First-principles data

| compound | functional | spacing [Å] |
|---|---|---|
| NiAl(110) on La2O3(0001) (A-type sesquioxide structure) | r2SCAN+rVV10 | 2.07 |
| Zn(0001) on Nb2O5(100) (B-type pentoxide structure) | r2SCAN+rVV10 | 2.33 |
| Ir(001) deposited on polar orthorhombic hafnia-structured ZrO₂(110) | r2SCAN+rVV10 | 2.06 |
| Cr(110) deposited on corundum-structured Ga₂O₃(0001) | r2SCAN+rVV10 | 1.90 |
| Ag(111) deposited on polar orthorhombic hafnia-structured HfO₂(100) | r2SCAN+rVV10 | 2.21 |
| Sn(100) on MgO(110) (rock salt structure) | r2SCAN+rVV10 | 2.47 |
| Pt(001) deposited on AlF₃(112̄0) | r2SCAN+rVV10 | 2.70 |
| Cu(111) deposited on BaO-terminated BaSnO₃(001) | r2SCAN+rVV10 | 2.50 |
| Pb(001) deposited on LiCl(110) | r2SCAN+rVV10 | 3.39 |
| Cu(111) deposited on Y₂SiO₅(001) | r2SCAN+rVV10 | 2.15 |
| Sn(100) deposited on CaMoO₄(001) | r2SCAN+rVV10 | 2.80 |
| TiN(001) deposited on LiTaO₃(101̄0) | r2SCAN+rVV10 | 1.80 |